DFT results

InMe3 adsorbed on bare Ti(0001), coverage 0.84 per nm², intact
functional: r2SCAN+rVV10
remark: partly dissociated, with a bond stretched by over 18%; may include a change of the slab's magnetic state; the slab's magnetism is unchecked; the slab's magnetism is probably much exaggerated; at best metastable, as a reacted form is lower in r2SCAN+rVV10
length of the shortest adsorbate-to-surface In-Ti bond: 2.69 Å
length of the shortest adsorbate-to-surface H-Ti bond: 2.13 Å
length of the shortest adsorbate-to-surface C-Ti bond: 2.07 Å
largest change in indium-carbon bond length on adsorption: 0.473 Å
largest change in carbon-hydrogen bond length on adsorption: 0.036 Å